SrCoSi (P4/nmm), neutral Si vacancy, 24-atom cell, from the pure elements by HSE06 (remark: doubtful: it includes the strain energy of another functional's geometry) → E$_{f}$ 3.62 eV
ordered In$_{0.5}$Al$_{0.5}$P (Cm, No. 8), V$_{In}^{×}$ defect (site 3 of 3), relative to the pure elements, supercell of 36 atoms by r2SCAN → E$_{f}$ 3.63 eV
AlB2-type MnB$_{2}$ (P6/mmm, No. 191), Ge$_{Mn}$ defect, 1 in every 8 substituted by r2SCAN (remark: not the ground state) → length of lattice vector a 2.995 angstrom, length of lattice vector c 3.280 angstrom, average distance from the impurity site to the 12 nearest atoms 2.442 angstrom, relative change in volume per atom 7.116 %
Pt$_{3}$Te$_{2}$(0001) slab (R32, No. 155), slab thickness = 10.6 Å by SCAN+rVV10 → workfunction 5.29 eV
Y$_{2}$Sc$_{6}$Sb$_{3}$As$_{5}$ (Imm2, No. 44) by PBEsol → mixing energy relative to YSc$_{3}$Sb$_{4}$ and YSc$_{3}$As$_{4}$ in the Cmmm structure 56.70 meV atom⁻¹
FrNa$_{2}$AsS$_{4}$ (I$\bar{4}$2m, No. 121) by HSE06 → CBM effective mass 0.86 m0
Sn3Ge7Si6 (Cm), Al substituting for Ge (site 2 of 7), 1 in 14 by r2SCAN → length of lattice vector a 26.92 angstrom, unit-cell edge length b 4.032 angstrom, length of lattice vector c 7.062 angstrom, average distance from the impurity site to the 4 nearest atoms 2.562 angstrom, relative change in volume per atom 0.075 %
FrCuO(100) slab (Cmcm, No. 63), slab thickness = 6.1 Å by HSE06 → average nearest-neighbor distance 2.168 angstrom, distance between the top and bottom atomic planes of the slab 3.494 angstrom, shortest interatomic distance 1.821 angstrom
Cd8O2SeS5 (Pm) by BEEF-vdW → V/N 24.4 A^3/atom
YScTa$_{2}$Ir$_{4}$Sb$_{2}$P$_{2}$ (Pm, No. 6) by PET-OMAD-S (machine-learned potential) → V/N 19.2 A^3/atom
In$_{2}$AlP$_{3}$ (C222$_{1}$, No. 20), V$_{P}^{×}$ defect (next to 2 Al and 2 In), relative to the pure elements, supercell of 24 atoms by LDA (remark: doubtful: it includes the strain energy of another functional's geometry) → E$_{f}$ 3.32 eV
Co$_{3}$Pt$_{2}$NiSi$_{3}$ (P3m1, No. 156) by r2SCAN → wavenumber of the lowest-lying optical phonon at the Brillouin zone centre (negative if imaginary) 83.73 cm⁻¹